With r2SCAN, we obtain for InIrLa3 (P21/m, #11) a width of the hyperbolic region of 0.00 eV and a mean imaginary part of the interband dielectric function from 800 to 2500 nm of 34.
Calculations on Rh5Ru (Cmmm, #65) with r2SCAN yield a width of the hyperbolic region of 0.00 eV and a mean imaginary part of the interband dielectric function from 800 to 2500 nm of 91.
Calculations on Au4Ga2MgY (R-3m, #166) with r2SCAN yield a width of the hyperbolic region of 0.00 eV and a mean imaginary part of the interband dielectric function from 800 to 2500 nm of 53.
Calculations on Cu2Se4V (P-42m, #111) with r2SCAN+rVV10 yield a width of the hyperbolic region of 0.00 eV and a mean imaginary part of the interband dielectric function from 800 to 2500 nm of 2.6.
Calculations on BaIn2Rh3 (P6/mmm, #191) with r2SCAN yield a width of the hyperbolic region of 0.00 eV and a mean imaginary part of the interband dielectric function from 800 to 2500 nm of 31.
Calculations on CrCuNi4 (P4/mmm, #123) with r2SCAN yield a width of the hyperbolic region of 0.00 eV and a mean imaginary part of the interband dielectric function from 800 to 2500 nm of 62.
With r2SCAN, we obtain for SrIr2In5 (Immm) a width of the hyperbolic region of 0.00 eV and a mean imaginary part of the interband dielectric function from 800 to 2500 nm of 33.
Calculations on Au2Ga5Mg4 (P2/m, #10) with r2SCAN yield a width of the hyperbolic region of 0.00 eV and a mean imaginary part of the interband dielectric function from 800 to 2500 nm of 71.